Calculated properties

| crystal | space group | system | method | remark | electron effective mass m* [m0] | experimental value |
|---|---|---|---|---|---|---|
| TaNbV2O10 | Pm | - | r²SCAN | doubtful | 1.61 | - |
| Ba3SrTa2O9 | P-3m1 | - | LDA | - | 0.66 | - |
| CSi5N8 | I-4 | -1.5% uniaxial strain along [001], other dimensions held | GGA-PBEsol | - | 0.54 | - |
| MgZnO2 | P3m1 | (10-10) in-plane biaxial strain of -2% | r²SCAN | - | 0.33 | - |
| Ga3AlAs4 | Amm2 | - | LDA | - | 0.04 | - |
| cubic lead(II) titanate | Pm-3m | - | GGA-PBEsol | doubtful | 0.66 | - |
| PbSnO2 | P4mm | +1.5% uniaxial strain along [110] | r²SCAN | - | 0.29 | - |
| AgHgBiS3 | Cc | - | GGA-PBEsol | - | 0.41 | - |
| tetrachlorostannane | P2/c | - | optB88-vdW | - | 0.67 | - |
| SnSiO4 | Cmmm | +2.25% shear, axes [001] and [010] | GGA-PBEsol | - | 0.27 | - |
| sarcopside-type Ni3P2O8 | P21/c | +2% uniaxial strain along [010] | GGA-PBEsol | doubtful | 3.21 | - |
| Sb4GaVO10 | Cm | - | LDA | doubtful | 2.96 | - |
| PbZn3Se2Te2 | Pm | - | GGA-PBE | - | 0.35 | - |
| Ba3Ti2PbO9 | Cmmm | - | r²SCAN | doubtful | 0.47 | - |
| Pb2SrP2O8 | R-3m | - | GGA-PBEsol | - | 0.60 | - |
| SrAl2SnO6 | I-42m | - | r²SCAN | - | 0.37 | - |
| Ge3Si3N8 | Pm | +2% biaxial strain in the (010) plane | PBE+D3 | - | 0.40 | - |
| α-Si3N4 | P31c | +2.4% uniaxial strain along [0001] | GFN1-xTB (tight binding) | - | 1.01 | Si3N4 (amorphous): electron mass 0.5 m_e (film, approximate value) |
| InGa3Se3S | P3m1 | under uniaxial strain of +1% in the [0001] direction | r2SCAN+rVV10 | - | 0.16 | - |
| Li3LaPAs | P3m1 | - | GGA-PBE | - | 0.30 | - |
| CdMgBr2I2 | Pmm2 | - | PBE+D3(BJ)+SOC | - | 0.32 | - |
| B6P5N | Cm | - | LDA | doubtful | 0.35 | - |
| In2GaAl2Sb5 | Cm | -4.5% biaxial strain parallel to (001), zero out-of-plane strain | r²SCAN | - | 0.16 | - |
| BiSbTe3 | - | sheet, +1.5% biaxial strain in its plane | GGA-PBEsol | - | 0.09 | - |
| MgCdHgSe3 | P3m1 | (11-20) in-plane biaxial strain of +0.8% | r²SCAN | - | 0.08 | - |
| LuGa2AlS6 | R3 | - | r²SCAN | - | 0.40 | - |
| hafnium(IV) silicate | I41md | - | r²SCAN | doubtful: the result may have an error that comes from the set-up or the analysis | 0.79 | - |
| Zn8S2Se3Te3 | Pm | (001) in-plane biaxial strain of -4.5% | GGA-PBE | doubtful: the gap is so narrow that the bands may be inverted | 0.09 | - |
| GeTiO4 | P312 | - | AM05 | - | 1.68 | - |
| In5AlP6 | Cm | -1.5% uniaxial strain along [001] | GGA-PBEsol | - | 0.08 | - |
| W3MoS2Se6 | Pm | +4.5% uniaxial strain along [010], other dimensions held | GFN1-xTB (tight binding) | - | 0.86 | - |
| Sc2InGa3N6 | Pm | +2% biaxial strain parallel to (001), zero out-of-plane strain | GGA-PBEsol | doubtful: the gap is so narrow that the bands may be inverted | 0.23 | - |